SnH₅C₂PO₃ in Cc
functional: r2SCAN+rVV10
frequency of the highest phonon mode: 3101 cm^-1
average phonon wavenumber: 984 cm^-1
Debye temperature from the first moment of the phonon density of states: 1887 K
widest gap in the phonon density of states: 1500 cm^-1
vibrational energy at 0 K: 182.9 meV atom⁻¹
gravimetric heat capacity at constant volume (298 K): 0.619 J/g·K

SrFeRuO₆ in P312
functional: r2SCAN+U
frequency of the highest phonon mode: 676 cm^-1
average phonon wavenumber: 369 cm^-1
Debye temperature from the first moment of the phonon density of states: 707 K
widest gap in the phonon density of states: 78 cm^-1
vibrational energy at 0 K: 68.6 meV atom⁻¹
gravimetric heat capacity at constant volume (298 K): 0.495 J/g·K

SrYAgSe₃ in Cmcm
functional: r2SCAN+rVV10
frequency of the highest phonon mode: 221 cm^-1
highest LO phonon frequency at Γ: 221 cm^-1

TeO₃ in P6₃22
functional: r2SCAN
frequency of the highest phonon mode: 832 cm^-1
highest LO phonon frequency at Γ: 832 cm^-1
average phonon wavenumber: 418 cm^-1
Debye temperature from the first moment of the phonon density of states: 802 K
widest gap in the phonon density of states: 70 cm^-1
vibrational energy at 0 K: 77.7 meV atom⁻¹